Q: What does SevenNet-0 (machine-learned potential) give for Sc3C in No. 193?
A: The C44 is 17.79 GPa, the isotropic Poisson ratio (VRH) is 0.357, the longitudinal sound speed in the polycrystalline material is 6.074 km s⁻¹, the polycrystalline shear wave velocity is 2.867 km s⁻¹ and the Debye temperature from elastic constants is 355.8 K.

Task: estimate the PBEsol result for GaIn2Na3O6 in No. 12.
Answer: average volume per atom 12.0 Å³/atom

Task: estimate the r²SCAN+rVV10 result for SrAl2S2Se2 in Cccm (remark: doubtful: it includes the strain energy of another functional's geometry).
Answer: ΔHf -1.60 eV atom⁻¹

Q: What does LDA give for TlCdAsSe in No. 160?
A: The C44 is 15.25 GPa, the isotropic Poisson ratio (VRH) is 0.350, the longitudinal sound speed in the polycrystalline material is 3.381 km s⁻¹, the polycrystalline shear wave velocity is 1.624 km s⁻¹ and the Debye temperature from elastic constants is 177.3 K.

Q: What does r²SCANh give for ScK2F5 in No. 123?
A: The average volume per atom is 18.6 Å³/atom.

Q: What does r²SCAN+D3(BJ) give for MoZrS4 in No. 6?
A: The calculated bandgap is 0.00 eV.

Task: estimate the optB86b-vdW result for SiSSe in Ima2 (at 8 GPa).
Answer: calculated lowest direct band-gap energy E_dir 1.914 eV

Task: estimate the LDA result for Fe2CoPd in C2/m.
Answer: density of states N(E) averaged over approximately EF ± 0.4 eV 1.155 states/eV per atom, spin polarization near the Fermi level -30.25 % and highest spin moment of any atom 2.586 μ_B

Task: estimate the r2SCAN result for Ni3AuIn8 in Pm-3m (remark: doubtful).
Answer: alloy formation enthalpy from the Fm-3m parent compounds AuIn2 and NiIn2 6.294 meV atom⁻¹

Q: What does PBEsol give for Ge2SnN4 in No. 160?
A: The bulk modulus is 205 GPa.

Q: What does LDA give for 2H-NbSe2 in P63/mmc (+1.5% shear strain between [1-100] and [0001])?
A: The density of states N(E) averaged over approximately EF ± 0.2 eV is 0.937 states/eV per atom, the E_strained − E_unstrained is 0.062 meV atom⁻¹ and the shear stress component is 0.055 GPa.

Task: estimate the PBEsol result for Pt7Mn in No. 225 (remark: not the ground state; doubtful: two programs disagree under PBEsol).
Answer: density of states N(E) averaged over approximately EF ± 0.2 eV 1.238 states/eV per atom, spin polarization near the Fermi level 8.28 % and highest spin moment of any atom 3.997 μ_B

Task: estimate the MACE-MPA-0 (machine-learned potential) result for In3GaSb4 in I-42m.
Answer: lowest zone-center optical phonon frequency (negative if imaginary) 47.44 cm-1

Q: What does r2SCAN give for ordered Si0.5Sn0.5 in No. 44 (ε_[001] = -3%, uniaxial)?
A: The average volume per atom is 28.2 Å³/atom.

Q: What does r2SCAN give for Rh2SrB2N in No. 139 (at p = 5 GPa)?
A: The lattice parameter a is 3.817 Å, the c lattice constant is 10.07 Å, the mass density is 7.446 g/cc and the nearest-neighbor distance averaged over all atoms is 1.896 Å.

Q: What does PBEsol give for V2Ga in I4/mmm (remark: without LO-TO splitting)?
A: The ω_max(Γ) is 269 cm-1.